crystal	system	method	remark	result
aqueous Si–N cleavage of the Si(NH$_2$)(OH)$_2$-NH$_2$ cluster model of SiN_x with water as the reactant and NH$_3$ as the promoter	3 additional explicit water molecules, 1 M etchant, associative mechanism	r2SCAN-D4/SMD//B3LYP-D4	this method missed its lab check; in ωB97M-V/SMD it lies below a neighboring minimum, so is no barrier from that side	Gibbs energy of the second transition state relative to the separated reactants (H transfer, 25 °C) -0.7 kJ/mol
OH-terminated amorphous Al$_2$O$_3$ (7.2 OH nm⁻²)	O atom (bonded to C and Hf; O-C 1.40 Å, O-Hf 1.93 Å) of intact adsorbed Hf(OiPr)4, areal coverage of 0.45 per square nanometer	r2SCAN on r2SCAN+rVV10 geometries	one small patch, and a learned potential made the glass; the surface is metastable, as it has a lower form	Bader charge of O (ground state) -1.23 e; Bader charge of O (with the core hole, counting its charge) -0.71 e; adsorbate's gain of Bader electrons with the core hole (which overstates the charge transfer) 0.11